compound  symmetry  case  functional  result  experiment
CdAlGaSe₃Te  P1  (100) biaxial strain, ε = +1.5%  GGA-PBEsol  lowest optical phonon frequency at Γ (imaginary shown as negative) 56.56 cm⁻¹; average high-frequency dielectric constant 7.592; zero-frequency electronic refractive index (directional average) 2.755  -
ordered LaZnGe₀.₅Sn₀.₅  P6̄m2  -  PET-OMat-S (machine-learned potential)  lowest optical phonon frequency at Γ (imaginary shown as negative) -40.52 cm⁻¹  -
La₂ZnSi  Fm3̄m  -  GGA-PBEsol  lowest optical phonon frequency at Γ (imaginary shown as negative) 117.2 cm⁻¹; electron-phonon coupling constant λ 0.527; electron mean free path λ (300 K) 5.314 nm  -
MoI6  R-3  at 8 GPa  rVV10  lowest optical phonon frequency at Γ (imaginary shown as negative) 60.06 cm⁻¹  -
TiRh7  Fm-3m  -  MACE-MPA-0 (machine-learned potential)  lowest optical phonon frequency at Γ (imaginary shown as negative) 95.78 cm⁻¹  -
TiNbSe₄  P2/m  (001) biaxial strain, ε = +2%  HSE06+D3(BJ)  lowest optical phonon frequency at Γ (imaginary shown as negative) 114.7 cm⁻¹  -
LiHSe (lithium hydrogen selenide)  P1̄  constrained to the InHSe lattice  r2SCAN+D3(BJ)  lowest optical phonon frequency at Γ (imaginary shown as negative) -67.11 cm⁻¹  -
wurtzite AlN  P63mc  +3.38% shear strain between [0001] and [11-20]  r2SCAN+D3(BJ)  lowest optical phonon frequency at Γ (imaginary shown as negative) 248.9 cm⁻¹; average high-frequency dielectric constant 4.192; zero-frequency electronic refractive index (directional average) 2.047  unstrained AlN (P63mc): electronic permittivity = 4.6, refractive index = 2.11 (at 1550 nm, 300 K)
γ-molybdenum monocarbide  P6̄m2  (0001) biaxial strain, ε = -1%  GGA-PBEsol  lowest optical phonon frequency at Γ (imaginary shown as negative) 555.1 cm⁻¹  -
In5GaSe3S3  P3m1  +0.75% biaxial strain in the (0001) plane  HSE06+D3(BJ)  lowest optical phonon frequency at Γ (imaginary shown as negative) 19.24 cm⁻¹  -
BaLa₂YRu  P4/mmm  -  GGA-PBEsol  lowest optical phonon frequency at Γ (imaginary shown as negative) 23.22 cm⁻¹  -
TaCr2Mn  F-43m  +2.4% biaxial strain in the (111) plane, other dimensions held  PET-OMat-S (machine-learned potential)  lowest optical phonon frequency at Γ (imaginary shown as negative) 202.2 cm⁻¹  -